With HISS, we obtain for the (001) monoclinic SnSr2S3 surface in C2/c (11.9 Å film) a CBM depth below vacuum of 1.31 eV.
Calculations on the (100) monoclinic RhCa2F8 surface in C2/m (9.0 Å film) with r2SCAN yield a CBM depth below vacuum of 5.57 eV.
Calculations on the (110) surface of LiBi3O4At2 in Amm2 (7.9 Å film) with HISS yield a CBM depth below vacuum of 2.98 eV.
With PBEsol, we obtain for the (100) tetragonal SnMgCs2Te4 surface in I-42m (13.6 Å film) a CBM depth below vacuum of 3.97 eV.
Calculations on a two-dimensional crystal of monoclinic Ga3InSe3S in Pm (2 layers) with LDA yield a CBM depth below vacuum of 4.38 eV.
With HSEsol, we obtain for the (010) monoclinic ZnMnF4 surface in P21/c (9.6 Å film) (remark: not the ground state) a CBM depth below vacuum of 4.00 eV.
Calculations on a two-dimensional crystal of orthorhombic MoSSe in Pmma (2 layers) with rev-vdW-DF2 yield a CBM depth below vacuum of 4.36 eV.
With HISS, we obtain for the (110) surface of Sc2InAlN4 in P4mm (6.7 Å film) a CBM depth below vacuum of 1.90 eV.
With LDA, we obtain for the (11-20) trigonal SnAlBaH surface in P3m1 (4.6 Å film) a CBM depth below vacuum of 3.47 eV.
With MS0, we obtain for the (11-20) rhombohedral Ga2In3As4Sb surface in R3m (4.2 Å film) a CBM depth below vacuum of 3.66 eV.
With HSE06, we obtain for the (100) tetragonal AlBN2 surface in P-4m2 (4.2 Å film) a CBM depth below vacuum of 3.68 eV.
Calculations on the (010) surface of Pb5S3Te2 in R-3m (4.3 Å film) with r2SCAN yield a CBM depth below vacuum of 3.14 eV.
Calculations on the (10-10) surface of InNiF6 in R-3 (4.4 Å film) with r2SCAN yield a CBM depth below vacuum of 8.45 eV.
Calculations on the point defect O_Cl (next to 1 Mg and 2 Mn) in a sheet of MnMg2Cl6 (1 in 18) with vdW-DF-cx yield a CBM depth below vacuum of 5.85 eV.
With PBEsol, we obtain for the (100) surface of Pb2SnSSe2 in Imm2 (4.2 Å film) a CBM depth below vacuum of 3.36 eV.
With PBEsol+D3(BJ), we obtain for the (100) surface of KP in P212121 (9.0 Å film) a CBM depth below vacuum of 2.35 eV.
With HSE06, we obtain for the (010) monoclinic Al2Ga3N2P3 surface in Cm (7.1 Å film) a CBM depth below vacuum of 3.49 eV.
With HSE06+D3(BJ), we obtain for a sheet of GaSF in P3m1 (1 layer) (remark: doubtful) a CBM depth below vacuum of 2.99 eV.
Calculations on the (11-20) surface of Ge2SeTe in R3m (4.1 Å film) with vdW-DF3-opt2 yield a CBM depth below vacuum of 4.24 eV.
Calculations on the (001) tetragonal AgScTe2 surface in P-421m (4.6 Å film) with r2SCAN yield a CBM depth below vacuum of 4.04 eV.
With MS-B86bl, we obtain for the (11-20) trigonal BiHgAs surface in P3m1 (10.2 Å film) a CBM depth below vacuum of 3.73 eV.
With HSEsol, we obtain for the (11-20) rhombohedral NiPtSr2O6 surface in R-3 (11.1 Å film) a CBM depth below vacuum of 5.66 eV.
With HSE06, we obtain for the (101) surface plane of tetragonal FeIn2Se4 (iron diindium tetraselenide) in I-42m (15.4 Å film) (remark: doubtful: this k-mesh is coarse for a metal) a CBM depth below vacuum of 4.82 eV.
With HISS, we obtain for the (100) surface plane of tetragonal K3VO4 (tripotassium vanadate) in I-42m (5.6 Å film) a CBM depth below vacuum of 0.65 eV.